DFT results

r2SCAN+rVV10 gives Cu4Ge3SiO12 in Pmm2 a rate of change of the band gap with pressure of -29.1 meV/GPa, a calculated hydrostatic deformation potential of the gap (dE_g/dlnV) of 1.37 eV, a logarithmic volume derivative of the magnetic moment of -0.01 and a bulk modulus B of 47.1 GPa.
DFT (r2SCAN) gives CsNaSnF6 in P312 a modulus of the sodium nuclear quadrupole coupling e²Qq/h of 1.45 MHz, a maximum sodium nuclear quadrupole resonance (NQR) frequency of 0.726 MHz, a principal component of the electric field gradient at the tin site of 1.08 ×10²¹ V/m², a ηQ(Sn) of 0.00, a principal component of the electric field gradient at the fluorine site of 10.7 ×10²¹ V/m² and a ηQ(F) of 0.05.
DFT (r2SCAN) gives La2IrCu3Sn4 in P-4m2 a PDOS(EF) of lanthanum 5d orbitals per eV per atom of La of 0.61, a PDOS(EF) of lanthanum 4f orbitals per eV per atom of La of 0.10, a PDOS(EF) of iridium 5d orbitals per eV per atom of Ir of 0.96, a PDOS(EF) of copper 3d orbitals per eV per atom of Cu of 0.10, a PDOS(EF) of tin 5s orbitals per eV per atom of Sn of 0.063 and a PDOS(EF) of tin 5p orbitals per eV per atom of Sn of 0.33.
r2SCAN+U+rVV10 gives CsRb2Cu2Cl6 in C2/m a local magnetic moment on Cu of 0.32 μB.
DFT (r2SCAN) predicts that TiTa4S8 in P63/mmc has a shortest Ta–S bond length of 2.44 Å and a shortest Ti–S bond length of 2.47 Å.
DFT (r2SCAN) predicts that Rh3CuB2 in C2/m has an energy width ΔE of the hyperbolic window of 0.00 eV and a mean ε2 over 800–2500 nm (interband only, no Drude term) of 37.
DFT (r2SCAN) predicts that MgRuZn in Imma has a number of 4d electrons per ruthenium atom in filled states of 7.8, a DOS-weighted average of E − EF over occupied Ru 4d states of -2.44 eV, a number of 3d electrons per zinc atom in filled states of 10 and a DOS-weighted average of E − EF over occupied Zn 3d states of -7.50 eV.
DFT (r2SCAN) gives Ta5Nb4Au2 in P-1 an average net Bader charge per Ta atom of 0.21 e, an average net Bader charge per Nb atom of 0.36 e and an average net Bader charge per Au atom of -1.23 e.
DFT (r2SCAN) gives Li2UHf2S6 in C2/m a total magnetic moment per atom of 0.0 μB per atom.
r2SCAN+rVV10 predicts that Cs3SnSb3 in Cm has a principal component of the electric field gradient at the tin site of -15.3 ×10²¹ V/m² and a ηQ(Sn) of 0.40.
DFT (r2SCAN) gives Heusler Ni2HfAl a real part of the dielectric constant at a wavelength of 633 nm of 6.1 and an imaginary dielectric function ε2(633 nm) of 8.8.
DFT (r2SCAN) gives Sr2CuZn3 in Fmmm an average net Bader charge per Sr atom of 1.35 e, an average net Bader charge per Cu atom of -0.77 e and an average net Bader charge per Zn atom of -0.64 e.